Q: What does r2SCAN give for RhIn2K3O6 (C2/m)?
A: The electron band mass is 0.44 m_e.

Task: estimate the r²SCAN+U result for Ni2Ba2RbF9 (R3m).
Answer: electron band mass 11.00 m_e

Q: What does r2SCAN give for ZrNpPbO6 (P-31c)?
A: The electron band mass is 15.00 m_e.

Task: estimate the r2SCAN result for pyrochlore AgSbO3.
Answer: electron band mass 0.26 m_e

Q: What does r²SCAN+rVV10 give for KMnBi (P4/nmm)?
A: The electron band mass is 0.17 m_e.

Task: estimate the r²SCAN+rVV10 result for YSmRb2Se4 (P2/m).
Answer: electron band mass 0.55 m_e

Task: estimate the r2SCAN result for Li5BS4 (Pmmn).
Answer: electron band mass 0.64 m_e

Q: What does r2SCAN give for ordered Ba0.25Sr0.75Cu2B2O6 (P222)?
A: The electron band mass is 3.10 m_e.

Q: What does r²SCAN+rVV10 give for Tm2CBrCl (P3m1)?
A: The electron band mass is 0.48 m_e.

Task: estimate the r²SCAN+rVV10 result for UGa2Br8 (C2/m).
Answer: electron band mass 9.60 m_e

Q: What does r2SCAN give for ZrYO3 (C2)?
A: The electron band mass is 2.80 m_e.

Q: What does r²SCAN+U give for ScNiLiF6 (P42nm)?
A: The electron band mass is 6.70 m_e.

Task: estimate the r²SCAN+rVV10 result for Sn4SeS3 (Pmn21).
Answer: electron band mass 0.38 m_e

Q: What does r2SCAN give for Ni3Zr3Sb4 (I-43d)?
A: The electron band mass is 0.50 m_e.

Task: estimate the r²SCAN+rVV10 result for InBa3Se4Cl (I4/mcm).
Answer: electron band mass 0.51 m_e

Q: What does r2SCAN give for Ta2Sr2O7 (Fd-3m)?
A: The electron band mass is 0.90 m_e.